Computed values

Nb10ZnAl4 (P2/m), (100) surface by r²SCAN => surface energy 2.38 J/m²
Mg6Zn7InTe7Se7 (P1), (1-10) surface by r²SCAN (remark: may be polar) => surface energy 0.47 J/m²